With transition-state theory on rev-vdW-DF2//r2SCAN+rVV10, we obtain for the reaction RuCp2 → C10H9Ru* + H* (by C-H scission; RuCp2 = bis(cyclopentadienyl)ruthenium) at a full inhibitor layer of butanethiol (bound by BuSH → C4H9S* + ½ H2; 5.7 per nm²) on pristine Ru(0001) (1.57 nm² cell, gas at 10 Pa) (remark: not checked against measurements; from a constrained structure, not a true saddle; the final products' energy is unknown; with estimated vibrations) a log10 of the net rate per site in s⁻¹, ignoring competing reactions (150 °C) of -69.6, a log10 of the net rate per site in s⁻¹, ignoring competing reactions (250 °C) of -56.3 and a log10 of the net rate per site in s⁻¹, ignoring competing reactions (350 °C) of -47.3.

Calculations on the gas-phase dissociative electron attachment e⁻ + RuCpMe → RuMe + Cp⁻ with PBE0-D3(BJ)//ωB97X-D3(BJ) (remark: not checked against measurements) yield a thermochemical threshold energy at 0 K of 2.00 eV.